Calculated properties

With PBEsol+DMFT at 600 K with a fixed double counting, paramagnetic, we obtain for cobalt(II) selenide (CoSe) [No. 164] (double counting: fixed, kelvin: 600) a mass renormalisation factor within DMFT of 2.2, a linear specific-heat coefficient γ (DMFT, per f.u.) of 10.4 mJ/(mol K²), a largest long-lived local moment of the paramagnet along a single axis from dynamical mean-field theory of 0.7 μB and a largest instantaneous local magnetic moment along one axis from DMFT of 1.70 μB.